Calculations on the band of the bend of OH bonded to Si (mixed with the motion of the slab's own bonds; the lower in wavenumber of 2 such; one mode per cell) at the reacting site before the step O-H* + SiMe3Cl → O-SiMe2Cl* + CH4 on amorphous SiO2 surface carrying 4.1 × 10¹⁴ OH/cm² (1.5 nm² supercell) with DFT-PBEsol (remark: not checked against measurements; one small patch, and a learned potential made the glass; less sure, as it couples to atoms that were held; rough, from few k-points) yield an infrared intensity (per cell, summed over both in-plane directions) of 380 km/mol. With r2SCAN+rVV10, we obtain for near-interface O vacancy in HfSiO4/Si(001) (2.7 Å into the amorphous HfSiO4 from interface 1, the upper (001) face of Si against HfSiO4, total charge 0, reaction: the O vacancy + H2 → 2 H on its cations) (remark: one path at one site in one model; the end differs between HSE06 and r2SCAN; not checked against measurements) an energy of the final state relative to the neutral site alone and H2 in the gas of -0.44 eV. Calculations on Ca diffusion by exchange with a vacancy in titanium silicocarbide (Ti3SiC2) (P63/mmc, No. 194) (replacing silicon, with a silicon-site vacancy as its partner) with PBEsol on r2SCAN geometries (remark: not checked against measurements; activation energies built on it missed their lab check) yield a migration barrier (within the (001) plane) of 0.99 eV and a top of the highest hop in which the guest moves (above the lowest guest-vacancy pair) of 0.79 eV. Calculations on Si–Ge oxidation by H2O2(aq) in SiGe modeled as the Si(GeH3)(OH)F-GeH3 cluster (3 extra explicit H2O, [etchant] = 1 M, multistep oxidation pathway) with ωB97M-V/SMD//B3LYP-D4 (remark: this method missed its lab check; ωB97M-V's barriers for Ge and SiGe are far above those from measured etch rates) yield a Gibbs energy barrier at 25 °C (largest rise from the reactants or any minimum reached first) of 83.9 kJ/mol, a log10 of the Eyring rate per bond in s⁻¹ (25 °C, 1 mol/L of etchant) of -1.9 and a log10 of the second-order Eyring rate constant per bond in L mol⁻¹ s⁻¹ (25 °C, dilute limit) of -1.9. Calculations on near-interface N vacancy in Al2O3/Al0.25Ga0.75N(0001) (Ga-face Al0.25Ga0.75N(0001)/Al2O3, interface no. 1, 1.5 Å on the Al0.25Ga0.75N side) with DFT-HSE06 (remark: one site in one model; a metastable level; the defect moves or rebonds away from this site; this method missed its lab check) yield a transition level above valence band of Al0.25Ga0.75N (+2/+1) of 1.57 eV. Calculations on substitutional N on the O site in amorphous Ga-Zn-O (Ga:Zn = 2:1) with HSE06 (relaxed in HSE06) (remark: a learned potential made the glass; not checked against measurements, and a related check on crystals missed) yield a standard deviation over sites of the effective correlation energy U of 0.51 eV. Calculations on one impact of a neutral 50 eV Ar atom on rearranged form of bare β-Si3N4(0001) (incident at 55° from the normal, on a line that passes 0.82 Å from N 0.5 Å below the top and 1.53 Å from Si 1.9 Å below the top, slab at 0 K) with r2SCAN molecular dynamics (remark: one trajectory, not a mean) yield a kinetic energy of the atoms that stay (at the run's end, after 554 fs) of 5.11 eV, a gain in potential energy (at the run's end, after 554 fs) of 9.56 eV and an energy carried off by the damping that stands for the surrounding solid (at the run's end, after 554 fs) of 31.44 eV. Calculations on Ir diffusion by exchange with a vacancy in molybdenum disilicide (MoSi2) (I4/mmm, No. 139) (at a Mo lattice site with a paired Mo vacancy, rich limits bounded by the pure elements or by spontaneously forming vacancies, no competing compounds included) with RPBE on r2SCAN geometries (remark: the same calculation in r2SCAN missed its lab check; may not be converged with the cell's size; an upper bound; diffusion in real samples may be far faster) yield an activation energy of diffusion with equilibrium vacancies (Mo-rich) of 8.99 eV and an activation energy of diffusion with equilibrium vacancies (Si-rich) of 7.61 eV. With DFT-PBEsol, we obtain for the band of the antisymmetric Al-O stretch of O bonded to three Al (one mode per cell) at the reacting site after the step O-SiMe3* + Al2Me6 → O-Al2Me5* + SiMe4 (earlier: SiMe3(NMe2) binds at O-H and loses NMe2 as HNMe2) on hydroxylated α-Al2O3(0001) with a bridging OH density of 15.3 nm⁻² (1.4 nm² supercell) (remark: such values missed their lab check in r2SCAN+rVV10; the product may have lower forms) a harmonic wavenumber of 765 cm-1. Calculations on the W vacancy in 2H-tungsten diselenide (P63/mmc, No. 194) (net magnetization 2 μB (q = 0), 3 μB (q = -1), metastable geometry for q = 0) with r2SCAN + one-dimensional multiphonon theory with HSE06 coupling (remark: the spin is unsure; the carrier changes its orbital on the way; from an extrapolated curve; other routes probably dominate; such values missed their lab check badly, and real capture can be far faster) yield a direct multiphonon capture cross-section at 300 K (hole capture at charge -1) of 1.8e-16 cm². Calculations on the second transition state in the aqueous cleavage of the Si-N bond of SiF3-NHSiH3 (a cluster model of silicon nitride) by water (1 further explicit water, in pure water, associative path; at this point: 2 H transfers) with B3LYP-D4/C-PCM yield a Si-N distance (bond to the leaving group) of 1.742 Å and a magnitude of the imaginary frequency of 118 cm-1. Calculations on one W adatom on 0.25 ML I/Pt(111) with r2SCAN+rVV10 (remark: not checked against measurements; it has partly or wholly broken a bond of the surface; the program warned about an electronic state; the slab's magnetism may be an artefact; the added element's arrangement is assumed) yield a hopping diffusion barrier in the easiest direction of 0.330 eV. Calculations on O vacancy with 2 added Cl atoms near the amorphous SiO2/amorphous InGaZnO4 interface (at a depth of 1.3 Å in amorphous InGaZnO4 from interface 1) with DFT-HSE06 (remark: one site in one model; a lower structure may be missing; its depth differs with its charge; not checked against measurements) yield a binding energy (positive if bound) relative to 2 free Cl atoms (Fermi level at the CBM of amorphous InGaZnO4) of 3.88 eV. With r2SCAN+rVV10 on r2SCAN geometries, we obtain for the recoil ejection of As from the surface of clean InAs(110) surface (outward normal impulse on an outermost arsenic atom bound to the surface via 3 indium neighbors, 1.57 nm² simulation cell at 0 K) (remark: not checked against measurements) a frozen-atom removal energy (to take neutral As far away with every atom frozen) of 5.21 eV. With DFT-HSE06, we obtain for an extra hydrogen atom in an interstitial position near the boundary between HfO2/SiO2 and the (001) face of Si0.75Ge0.25 strained to match silicon (0.6 Å into the Si0.75Ge0.25 from interface 1, the upper (001) face of Si0.75Ge0.25 against SiO2, bonded to 2 Si at charge +1, bonded to 1 Si at charge -1) (remark: one site in one model) a net spin moment (charge state 0) of 1 μB, a length of the H atom's shortest bond, to Si (charge state 0) of 1.498 Å, an intrinsic atomic orbital (IAO) charge of the H atom (charge state 0) of -0.16 e and a largest Hirshfeld spin of one atom, on Si (charge state 0) of 0.43 μB. Calculations on Co incorporated on the Mo sublattice in 2H-molybdenum diselenide (P63/mmc, No. 194) with DD-RSH-CAM (remark: this method missed its lab check on levels) yield a zero phonon line (hole capture at charge -2) of 0.87 eV, a relaxation energy (hole capture at charge -2) of 0.03 eV, an emission peak if radiative (hole capture at charge -2) of 0.83 eV and an emission width at 300 K (hole capture at charge -2) of 0.09 eV.